## V₁₂RhSi₃ [#47]
r2SCAN meta-GGA results
elastic stiffness constant C44: 99.3 GPa
elastic stiffness constant C55: 101 GPa
elastic stiffness constant C66: 93.6 GPa

## Sc₅IrIn₄ [#123]
r2SCAN meta-GGA results
elastic stiffness constant C11: 125 GPa
elastic stiffness constant C12: 52.0 GPa
elastic stiffness constant C13: 62.8 GPa
elastic stiffness constant C33: 121 GPa
elastic stiffness constant C44: 63.5 GPa
elastic stiffness constant C66: 52.0 GPa

## Ba₁₂GaSi₃S₂₀ [#6]
r2SCAN+rVV10 results
elastic stiffness constant C46: -0.1 GPa

## C16H14MnN8 [P21/c]
r2SCAN+rVV10 results
elastic stiffness constant C46: 0.9 GPa

## Fe₄Rh₃Pt₂ [#12]
r2SCAN meta-GGA results
elastic stiffness constant C11: 302 GPa
elastic stiffness constant C12: 206 GPa
elastic stiffness constant C13: 148 GPa
elastic stiffness constant C22: 287 GPa
elastic stiffness constant C23: 155 GPa
elastic stiffness constant C33: 342 GPa

## ordered Ag₂Se₀.₅S₀.₅ [#99]
r2SCAN meta-GGA results
elastic stiffness constant C11: 63.8 GPa
elastic stiffness constant C12: 21.0 GPa
elastic stiffness constant C13: 13.4 GPa
elastic stiffness constant C33: 26.2 GPa
elastic stiffness constant C44: 2.7 GPa
elastic stiffness constant C66: 29.2 GPa

## Sc₄Pt₃Ga [#166]
r2SCAN meta-GGA results
elastic stiffness constant C11: 199 GPa
elastic stiffness constant C12: 106 GPa
elastic stiffness constant C13: 91.4 GPa
elastic stiffness constant C33: 198 GPa
elastic stiffness constant C44: 31.9 GPa
elastic stiffness constant C14: -7.6 GPa

## ScCo₂CP [#63]
r2SCAN meta-GGA results
elastic stiffness constant C44: 67.8 GPa
elastic stiffness constant C55: 119 GPa
elastic stiffness constant C66: 83.7 GPa

## CoW(PO₄)₂ [#11]
r2SCAN+U results
elastic stiffness constant C11: 97.2 GPa
elastic stiffness constant C12: 26.0 GPa
elastic stiffness constant C13: 42.5 GPa
elastic stiffness constant C22: 176 GPa
elastic stiffness constant C23: 18.1 GPa
elastic stiffness constant C33: 98.0 GPa

## YBi2MnO6 [P1]
r2SCAN+U results
elastic stiffness constant C45: 3.6 GPa
elastic stiffness constant C46: -1.7 GPa
elastic stiffness constant C56: 3.7 GPa

## Ba₂Ca₂Bi₃ [#12]
r2SCAN+rVV10 results
elastic stiffness constant C46: 0.3 GPa

## Ag5Au5Zn2 [C2/m]
r2SCAN meta-GGA results
elastic stiffness constant C44: 43.5 GPa
elastic stiffness constant C55: 44.0 GPa
elastic stiffness constant C66: 28.4 GPa
elastic stiffness constant C15: -4.0 GPa
elastic stiffness constant C25: -0.9 GPa
elastic stiffness constant C35: -8.1 GPa